Computed values

At the r2SCAN+rVV10 level, a free-standing (101) film of 5 cation layers cut from tetragonal (P42/nmc) HfO2 (indexed on a 3.6 × 3.6 × 5.2 Å cell, with 5 H2O taken up on each face per 45 Å² cell) (remark: not checked against measurements; it may have no barrier to the lower form; only metastable) shows an avg. M–OH bond length (surface OH, bound to 3 cations) of 2.29 Å and a ⟨q$_{Bader}$⟩ of μ_3-OH at the surface of -0.69 e.
According to r2SCAN+rVV10, a free-standing (01-11) film of 6 cation layers cut from hexagonal (P-3m1) La2O3 (indexed on a 3.9 × 3.9 × 6.1 Å cell, 2×1 cell, with 8 H2O taken up on each face per 55 Å² cell) (remark: not checked against measurements) has an avg. M–OH bond length (surface OH, bound to 3 cations) of 2.50 Å, a ⟨q$_{Bader}$⟩ of μ_3-OH at the surface of -0.74 e, an avg. M–OH bond length (surface OH, bound to 5 cations) of 2.74 Å, a ⟨q$_{Bader}$⟩ of μ_5-OH at the surface of -0.76 e, an average charge from Bader analysis for surface H$_2$O not attached to any cation of -0.02 e and an avg. M–H$_2$O bond length (surface H$_2$O, bound to 2 cations) of 2.84 Å.